[r²SCAN with HSE06 band edges] Sr2(CN2)Cl2 (C2/m), S-for-Cl substitution (S_Cl), growth conditions giving the lowest defect formation energy: defect formation energy with EF halfway between the VBM and CBM = 1.51 eV
[r²SCAN+rVV10] Ca2MgSb2(010) surface (Cmc21), outermost layer Ca, subsurface Sb: mean tensile surface stress (τ11 + τ22)/2 = -0.4 N/m
[r²SCAN+rVV10 with HSE06 band edges] Ca5MgTe6 (C2/m), Li-for-Ca substitution (Li_Ca), lattice site 2a (0 0 0), growth environment most favourable for its incorporation (remark: further charges may be stable): formation energy at the VBM for charge state +1 = 1.55 eV, formation energy at the VBM for charge state 0 = 0.89 eV, formation energy at the VBM for charge state -1 = 1.05 eV
[r2SCAN] Sr2Ca(BO3)2(11-2) surface (C2/m), outermost layer O, subsurface SrO: surface energy per unit area = 0.55 J m⁻²
[HSE06] Ga2SiSe (I-42d), N-for-Si substitution (N_Si) (remark: further charges may be stable): transition level ε(+1/-1) measured from the VBM = 1.35 eV, transition level ε(+1/-1) measured down from the CBM = 0.40 eV
[r²SCAN+rVV10] BaPd2Bi2(001) surface (P21/m), outermost layer Pd, subsurface 2 Bi and, on the other side, outermost layer Ba, subsurface Bi: mean specific surface energy = 0.96 J m⁻², tensile surface stress averaged over both faces and all in-plane directions = 0.1 N/m
[r2SCAN] C40 tantalum digermanide(11-21) surface, outermost layer TaGe2, subsurface TaGe2 and TaGe2: mean tensile surface stress (τ11 + τ22)/2 = 1.6 N/m
[r2SCAN] ThCr2Si2-type CeIr2Si2(103) surface, outermost layer Ir, subsurface Si, pattern: 1 of 2 that end so: Δz of surface Ir (positive away from the slab center) = -0.40 Å
[HSE06] BaAgScSe3 (P21/m), Sc on the Ba site (Sc_Ba): transition level ε(+1/0) measured from the VBM = 1.39 eV, transition level ε(+1/0) measured down from the CBM = 0.03 eV
[r2SCAN] SrCr2As2(101) surface (I4/mmm), outermost layer As, subsurface Cr: surface energy per unit area = 1.00 J m⁻²
[r²SCAN with HSE06 band edges] Nb2P4O15 (P21), S-for-O substitution (S_O), Wyck. 2a, frac. coords. 0.16 0.21 0.32 (remark: further charges may be stable): number of unpaired electrons (q = +4) = 2, number of unpaired electrons (q = +3) = 1, number of unpaired electrons (q = +2) = 0.00, number of unpaired electrons (q = 0) = 0.00
[r²SCAN+U] C2/c ferrous metasilicate clinopyroxene(010) surface, outermost layer FeO2, subsurface Fe: calculated surface gap = 2.01 eV
[r2SCAN] ThRh4B4(101) surface (P42/nmc), outermost layer half a layer of Th2B2, subsurface Rh: surface energy per unit area = 2.22 J m⁻²
[HSE06] theta-alumina, Ga-for-Al substitution complexed with a Ga-for-Al substitution (Ga_Al–Ga_Al) (remark: some electrons of Ga_Al–Ga_Al(-2) may be the host's own; the host may rearrange around Ga_Al–Ga_Al(-2)): metastable transition level ε(-1/-2) measured from the VBM = 6.46 eV, metastable transition level ε(-1/-2) measured down from the CBM = 0.11 eV
[r2SCAN] indium(I) tetrafluoroborate(001) surface (Pnma), outermost layer F, subsurface F and In: surface energy per unit area = 0.09 J m⁻²
[r2SCAN] ordered Ba0.5Ca0.5O(102) surface (Pnma), outermost layer Ba, subsurface O, Ba and O: surface energy per unit area = 0.76 J m⁻²
[r²SCAN+rVV10 with HSE06 band edges] K2ThSeS2 (C2/m), N-for-Se substitution (N_Se) (remark: further charges may be stable): transition level ε(+2/+1) measured from the VBM = 0.46 eV, transition level ε(+2/+1) measured down from the CBM = 3.20 eV, transition level ε(+1/-1) measured from the VBM = 1.14 eV, transition level ε(+1/-1) measured down from the CBM = 2.53 eV
[r2SCAN] Cu2AuGa(001) surface (Pmmn), outermost layer Au, subsurface Ga: surface energy per unit area = 0.94 J m⁻²
[r²SCAN+U] perovskite GdTiO3, neutral Gd vacancy (V_Gd), Gd-rich limit: change in net magnetic moment = -4 Bohr magnetons
[r2SCAN] MgCd2O3 (Cmc21), neutral O vacancy, site 8b at 0.15 0.32 0.9, O-rich: energy of formation with atoms fixed at their unrelaxed positions = 3.73 eV, change in net magnetic moment = 0.0 Bohr magnetons
[r²SCAN+rVV10 with HSE06 band edges] Ge4SeS3 (P-1), F on Se's site (remark: further charges may be stable): transition level ε(+1/-1) measured from the VBM = 1.08 eV, transition level ε(+1/-1) measured down from the CBM = 0.55 eV
[r²SCAN+rVV10 with HSE06 band edges] CsSmSiS4 (P212121), F on S's site, site 4a at 0.05 0.51 0.09, in the growth that favours it most: defect formation energy with EF halfway between the VBM and CBM = 0.84 eV
[HSE06] InSb(P2O7)2 (Pna21), (001) surface, ending in 2 O over O, from the bulk band edges: ionization potential (IP) = 11.07 eV
[HSE06] CoSF(001) surface (P2/m), outermost layer S, subsurface Co, from the bulk band edges: ionization potential (IP) = 5.97 eV